Crystal  Symmetry  Functional  Pd 4d projected DOS at the Fermi level (states/eV per Pd atom)  Ga 4s projected DOS at the Fermi level (states/eV per Ga atom)  Ga 4p projected DOS at the Fermi level (states/eV per Ga atom)  Bi 6s projected DOS at the Fermi level (states/eV per Bi atom)  Bi 6p projected DOS at the Fermi level (states/eV per Bi atom)
Pd₃GaBi₂  #36  DFT (r2SCAN)  0.15  0.041  0.20  0.036  0.35